Computed values

## TaRhPdAg in Pmmm, orthorhombic
r²SCAN results
density of states within about 0.2 eV of the Fermi level: 1.000 states/eV per atom
mean Fermi velocity: 2.945 10⁵ m/s